First-principles data

[RPBE//r2SCAN+rVV10] low-cristobalite SiO2(101) carrying 4.9 single silanol (≡Si–OH) sites per nm², etch step (*NH)2(*O)SiF + HF(g) + HF(g) → (*NH)2SiF2 + *OH + HF(g) (HF breaking the Si-O back bond, with a second HF as the proton's relay; NH in place of two of the site's O neighbours), simulation cell of 1.63 nm² (remark: not checked against measurements): co-adsorption energy of both molecules before reaction (negative if bound) = -0.76 eV, reaction energy (from the separated reactants to the separated products) = 0.18 eV, reaction energy (from the separated reactants to the separated products, at the best site found) = 0.09 eV, reaction energy (from the separated reactants to the adsorbed products, before desorption) = -0.04 eV
[PBEsol ΔSCF on r2SCAN+rVV10 geometries] hydroxyl-covered m-HfO2(-111) with terminal OH at 2.3/nm², bridging OH at 2.3/nm² and H2O at 2.3/nm², surface Hf atom (bonded to 6 O, and to N of the adsorbate; 1.9 Å below the adsorbate-free surface's top heavy atom) beside reacted Sn(NMe2)4 (turned into C8H25N4Sn (with H from the slab, on Hf and O)), 0.76 nm⁻² coverage (remark: its lab check passed, but had no case like this; other products may be lower; less sure for a transition metal in a compound): core-level Hf 4f7/2 binding-energy shift (relative to the substrate's own line) = 0.04 eV